Calculated properties

Crystal; Symmetry; System; Method; Remark; Result
amorphous Ga-Zn-O with Ga:Zn = 1:1; -; "O atom (bonded to 1 Ga and 3 Zn; 2.82 Å from the defect) at interstitial H (charge -1; as H on metal; nearest metals Ga at 1.6 Å, Zn at 2.4 Å, Ga at 3.0 Å, Ga at 3.2 Å and Zn at 3.3 Å)"; r2SCAN meta-GGA; "such values missed their lab check; a learned potential made the glass; usually not the lowest form at this charge"; "¹⁷O C_Q 2.98 MHz; EFG asymmetry parameter η 0.65"
gaseous HfCl(OMe)3; -; name: chlorotrimethoxohafnium; r²SCAN-D4//ωB97X-D3(BJ); not checked against measurements; "vertical ionization potential 9.14 eV; adiabatic ionization energy 9.24 eV"
baddeleyite-type HfO2; -; N_{i} center, charge +2, spin 1/2, about C1 symmetry, nucleus: O with 4 Hf at 2.08 to 2.26 Å, 2.42 Å from the atom with the most spin; r²SCAN on HSE06 geometries; in a test radical the isotropic part was over 25% off the all-electron value; "isotropic ¹⁷O hyperfine constant A_iso -13.4 MHz; anisotropic part b of the ¹⁷O hyperfine interaction (A∥ = a_iso + 2b) -3.84 MHz"
the gas-phase ion-pair formation e⁻ + RhCp(CO)(CNMe) → Rh(CO)(CNMe)⁺ + Cp⁻ + e⁻; -; CNMe: methyl isocyanide; r²SCAN-D4//ωB97X-D3(BJ); "not checked against measurements; a ground state's spin is unsure"; thermodynamic energy threshold E_thr at 0 K 8.82 eV
Co substituting for Al at the Σ3 (112)[1-10] symmetric tilt grain boundary in CsCl-type RuAl; -; 2.29 solute atoms per nm²; DFT (PBEsol); the functionals differ on the solute's moment; moment on the Co solute atom 0.94 μ_B
Si–Si bond cleavage in the silicon cluster model SiH(SiH3)2-SiH3 by OH⁻ in the presence of N(CH3)4⁺ in aqueous solution; -; with 3 extra water molecules treated explicitly, 1 mol L⁻¹ preassembled etchant, via an associative pathway; ωB97M-V/SMD//B3LYP-D4; "this method missed its lab check; the change with temperature is unreliable"; "largest free energy barrier at 80 °C measured from the reactants or any preceding minimum 62.2 kJ mol⁻¹; lg(k/s⁻¹) per bond from Eyring theory at 80 °C and c(preassociated etchant) = 1 mol/L 3.7"
SiHCl2/C54-TiSi2(111) (Si termination, Cl precoverage 10.3 nm⁻²); -; simulation cell of 1.36 nm² in the surface plane; RPBE//rev-vdW-DF2; "the same calculation in rev-vdW-DF2 missed its lab check on clean surfaces; the surface itself rearranges; the layer rearranges into a higher form than its reference, and a lower one may exist; an adsorbed state may be short-lived; the layer has a lower arrangement that the search missed; may include a further rebuilding of the surface"; "formation energy relative to HCl(g), SiH4(g) and H2(g) -0.36 eV; coverage-induced change in adsorption energy from the clean surface (positive if weaker) 1.02 eV"
gas-phase reaction BMe2(NHMe) → BMe2 + NHMe; -; -; CCSD(T)//PBE0-D3(BJ); not checked against measurements; bond dissociation enthalpy, ΔH_298 545.6 kJ mol⁻¹
InGaZnO4 (amorphous); -; "Zn atom (bonded to 4 O; to 5 O without the defect; 2.41 Å from the defect) at interstitial H (charge -1; as a hydroxyl; nearest metals Zn at 2.4 Å, Ga at 2.7 Å, In at 2.8 Å, In at 2.9 Å and Zn at 3.3 Å)"; r2SCAN meta-GGA; "such values missed their lab check; a learned potential made the glass; metals trap two of the electrons, and in HSE06 such forms are almost never as stable as charge +1; includes a lasting rearrangement of the glass"; "⁶⁷Zn NQCC (C_Q) 27.3 MHz; EFG asymmetry parameter η 0.16"
Si; -; Sb_{Si}-C_{i} complex, charge 0, spin 1/2, about Cs symmetry, nucleus: Si with 1 C at 1.80 Å and 3 Si at 2.33 to 2.41 Å, 3.08 Å from the atom with the most spin; HSE06 hybrid DFT; the isotropic part lacks core polarization; "smallest-magnitude principal value of the ²⁹Si hyperfine tensor -56.2 MHz; ²⁹Si A-tensor principal component of second-largest magnitude -57.0 MHz; silicon-29 hyperfine interaction along the principal axis of strongest coupling -61.2 MHz"
NiSi2; Fm-3m; vacancy of Ni; r2SCAN meta-GGA; not checked against measurements; elastic dipole P, with Pij = P δij (positive for expansion of the host) -5.6 eV
isolated neutral Cd–Hf atom pair; -; energy: CM frame, scattering: classical, potential: repulsive part, state: lowest found; scalar-relativistic CCSD(T); not checked against measurements; "momentum-transport cross section for collisions at 100 eV 5.29 Å²; momentum-transport cross section for collisions at 300 eV 3.39 Å²"
α-cristobalite SiO2(101) with 4.9 NH2 per nm²; -; "band of the symmetric N-H stretch of weakly hydrogen-bonded NH2 bonded to Si (the lower in wavenumber of 2 such; one mode per cell) at the reacting site before the step N-H* + Hf(NEtMe)4 → N-Hf(NEtMe)3* + HNEtMe, 1.6 nm² cell"; rev-vdW-DF2; "such values missed their lab check in r2SCAN+rVV10; one of several forms of this termination"; harmonic frequency 3308 cm⁻¹
HfZrO4; Pc; V_{O}-H_{i} complex, polar orthorhombic phase, Hf and Zr in alternate (001) planes, charge -1, at a 4-fold site of O, C1 symmetry, local vibrational mode: the 2nd highest of 2; HSE06 at r²SCAN's lattice; -; harmonic vibrational frequency 1147 cm⁻¹
amorphous Al2O3 with 7.2 OH per nm²; -; "Mo(CO)6 adsorbed on a full inhibitor layer of acetic acid (bound by AcOH + OH* → C2H3O2* + H2O; 5.4 per nm²), less one molecule per cell,, 1.11 nm² cell"; transition-state theory on optB88-vdW//r²SCAN+rVV10; "not checked against measurements; one patch of a glass that a learned potential made; the reference layer relaxed to a lower form; the slab has a lower form; with estimated vibrations"; "Arrhenius Ea for molecular desorption at 250 °C 0.77 eV; 150 °C rate constant for desorption as the intact molecule, as log10(k/s⁻¹) 7.3; 250 °C rate constant for desorption as the intact molecule, as log10(k/s⁻¹) 9.0; 350 °C rate constant for desorption as the intact molecule, as log10(k/s⁻¹) 10.2"
the gas-phase reaction Ru(dmbd)(CO)2 + cyclo[NHSiH2NHSiH2] → RuH(cyclo[NSiH2NHSiH2])(dmbd)(CO)2; -; "second reactant: a molecular model of a silazane ring of two Si; surface modeled: silicon nitride; dmbd: 2,3-dimethylbutadiene"; ωB97M-V//ωB97X-D3(BJ); "not checked against measurements; the pair has a much lower bound form, so the molecule may stay on the site instead; a structure keeps a stray imaginary mode"; "H(products) − H(reactants) at 298 K -4.3 kJ mol⁻¹; Gibbs free energy of reaction at 100 °C and 1 bar 64.8 kJ mol⁻¹; Gibbs free energy of reaction at 200 °C and 1 bar 83.6 kJ mol⁻¹; Gibbs free energy of reaction at 300 °C and 1 bar 102.2 kJ mol⁻¹; Gibbs free energy of reaction at 400 °C and 1 bar 120.7 kJ mol⁻¹"
Ta((CH3)3CN) adsorbed on N-terminated ε-TaN(10-11); -; -; RPBE//rev-vdW-DF2; the same calculation in rev-vdW-DF2 missed its lab check; E_f (vs. Ta(s), CH4(g), NH3(g), H2(g)) 3.81 eV
filled skutterudite LaRu4P12; -; r2SCAN-relaxed structure; PBEsol + Boltzmann transport with a constant mean free path; the same calculation in r2SCAN missed its lab check; "effective carrier density derived from the magnitude of the averaged Hall coefficient at 295 K 2.61 ×10²² cm⁻³; μ_Hall/ℓ (T = 295 K, MFP ℓ in nm) 0.486 cm² V⁻¹ s⁻¹"
YPd2Ge; Pnma; r2SCAN-optimized geometry, lattice parameters a > b > c; PBEsol + Boltzmann transport with a constant relaxation time; "the same calculation in r2SCAN missed its lab check on Hall coefficients for a constant mean free path; so anisotropic that a polycrystal's value can lie far from the mean"; "initial slope dρ_H/dB of the ordinary Hall resistivity for B ∥ a at 295 K (negative if electron-like) -12.0 ×10⁻¹⁰ m³/C; ordinary low-field Hall coefficient RH for B ∥ b at 295 K (negative for electrons) 0.160 ×10⁻¹⁰ m³/C; low-field ordinary Hall coefficient RH at 295 K for B ∥ c -8.95 ×10⁻¹⁰ m³/C; orientation-averaged normal Hall coefficient at 295 K (low field, negative for n-type conduction) -6.92 ×10⁻¹⁰ m³/C"
H3PO4-aided aqueous reaction of water with the SiCN model cluster Si(NH2)3-N(CH3)2 that breaks the Si–N bond; -; 3 added explicit waters, c(etchant) = 1 mol/L, along the associative path; PBE0-D3(BJ)/SMD//B3LYP-D4; this method missed its lab check; Gibbs free energy change from the separated reactants to the product complex at 25 °C -155.9 kJ mol⁻¹
amorphous Si3N4 surface with 4.3 NH2 nm⁻² and 4.3 NH nm⁻²; -; reaction N-H* + SiMe2(nOct)(NMe2) → N-SiMe2(nOct)* + HNMe2 (SiMe2(nOct)(NMe2) = (dimethylamino)dimethyl(octyl)silane), lateral cell area 2.33 nm², under 10 Pa of gas; transition-state theory on r²SCAN+rVV10; "this method missed its lab check on sticking probabilities; its edge-sharing tetrahedra may be unusually reactive; one patch of a glass that a learned potential made; the slab has a lower form"; "log10(r_net / s⁻¹) per site at 150 °C, competing reactions neglected -10.9; log10(r_net / s⁻¹) per site at 250 °C, competing reactions neglected -9.8; log10(r_net / s⁻¹) per site at 350 °C, competing reactions neglected -9.0; log10(r_net / s⁻¹) per site at 450 °C, competing reactions neglected -8.4"
bare tungsten(110); -; butylamine adsorbed, lateral cell area: 1.13 nm²; transition-state theory on r²SCAN+rVV10; -; "Arrhenius Ea for molecular desorption at 250 °C 1.71 eV; log10 of the pre-exponential factor for molecular desorption in s⁻¹ at 250 °C 18.1; 150 °C rate constant for desorption as the intact molecule, as log10(k/s⁻¹) -2.4; 250 °C rate constant for desorption as the intact molecule, as log10(k/s⁻¹) 1.5; 350 °C rate constant for desorption as the intact molecule, as log10(k/s⁻¹) 4.2; 450 °C rate constant for desorption as the intact molecule, as log10(k/s⁻¹) 6.1"
the aqueous cleavage of the Si-O bond of Si(CH3)3-OSi(OH)3 (a cluster model of a silylated oxide or low-k film) by water (helped by HF); -; 3 further explicit waters, etchant at 1 mol/L, direct path with no adduct; ωB97M-V/SMD//B3LYP-D4; "this method missed its lab check; the change with temperature is unreliable"; "largest free energy barrier at 80 °C measured from the reactants or any preceding minimum 115.2 kJ mol⁻¹; log10 of the Eyring rate constant per bond (s⁻¹) at 80 °C and 1 M etchant -4.2"
amorphous phase of AlN; -; one He atom, lowest-energy interstitial site of one cell, centre 2.47 Å from the nearest pristine host atom, shortest contact with the host He···Al 2.49 Å; r²SCAN+rVV10; "not checked against measurements; a learned potential made the glass"; "E_sol (vs. free gas, < 0 if bound) 0.25 eV; zero-point energy correction to the solution energy 0.05 eV"
van der Waals stack of 6 MoS2 monolayers arranged as AbA/BcB/AbA/BcB/AbA/BcB; -; registry given bottom first, anions in caps; rev-vdW-DF2; not checked against measurements; "a (fixed at the monolayer value) 3.163 Å; areal binding energy per interlayer interface 22.66 meV/Å²; change in electrostatic potential from the bottom vacuum to the top vacuum -63.3 mV; out-of-plane 2D polarisation (positive upwards) -0.560 pC/m"
the reaction HCN* → CH* + N* on Al/Ni-terminated NiAl(110); -; -; harmonic transition-state theory on r²SCAN+rVV10//rev-vdW-DF2; the same calculation in rev-vdW-DF2 missed its lab check on barriers; "log10 kf(200 °C) in s⁻¹ -2.2; log10 kf(300 °C) in s⁻¹ 0.4; log10 kf(400 °C) in s⁻¹ 2.3; common logarithm of the rate constant of the back reaction in s⁻¹ per site, at 300 °C and unit coverages -1.0; log10 of the reactive uptake coefficient per gas-surface collision at T = 300 °C -3.4"
the reaction MoI3* → MoI2* + I* on Si-terminated Mo3Si(110); -; -; RPBE//rev-vdW-DF2; this method puts whole depositions too far uphill; ΔrE for separately adsorbed species -0.01 eV
CCHCHCHCCHCH2CO adsorbed on the Rh(111) surface; -; -; optB88-vdW//rev-vdW-DF2; the same calculation in rev-vdW-DF2 missed its lab check; formation energy relative to CH4(g), H2O(g) and H2(g) 7.46 eV
amorphous Al2O3 film on amorphous In3GaZn2O8; -; "Al atom (bonded to 4 O at 1.77 to 2.04 Å and 1 N at 2.00 Å; bonded to the added N; 0.3 Å into the amorphous In3GaZn2O8 from the interface) at an O vacancy with added NH (charge 0; 1.1 Å into the amorphous In3GaZn2O8 from the interface) in a stack"; PBEsol ΔSCF on HSE06 geometries; "atoms' shifts narrowly missed their lab check; one small model of the interface; the frozen core made Al's shifts 12% off in test molecules; includes this model's interface dipole"; "ΔBE(Al 2p) vs. the interior mean of defect-free amorphous Al2O3 -0.58 eV; initial-state (IS) core-level shift ΔEIS of Al 2p, with the mean binding energy inside the defect-free amorphous Al2O3 taken as zero -0.31 eV; Al 2p final-state shift, referenced to the mean peak position in the interior of the pristine amorphous Al2O3 -0.27 eV"
interstitial F in a stack of amorphous HfO2 and amorphous SiO2 between TiN(001) electrodes with 1.7 more O per nm²; -; 1.8 Å from the electrode's outer plane at interface 1 (with the amorphous HfO2), 8.6×10¹³ per cm²; LAK; "one site in one model; includes a wider rearrangement of the stack; only its sign was checked against measurements"; ΔΦB,n (> 0 when the effective work function increases) -0.17 eV
single F atom adsorbed on free-standing puckered SnS monolayer; -; -; HSE06 hybrid DFT; such values missed their lab check; "transition level (+1/−1) above Ev 0.93 eV; transition level (+1/−1) below Ec 1.30 eV; CTL (+1/-1) w.r.t. vacuum -4.28 eV"
GaN; -; Pd_{i} center, at the lowest point of the migration energy curve; HSE06 hybrid DFT; "a rival form or path lies close; the supercell may bias an open shell's anisotropy; not checked against measurements"; "lowest eigenvalue of the elastic dipole tensor in charge state +2, with the Fermi level at the VBM (positive for lattice expansion) 20.3 eV; middle eigenvalue of the elastic dipole tensor, charge state +2, EF at the valence band maximum (positive for lattice expansion) 23.4 eV; P_max(q = +2, EF = E_VBM), largest eigenvalue of the elastic dipole tensor (positive = expansion) 25.0 eV"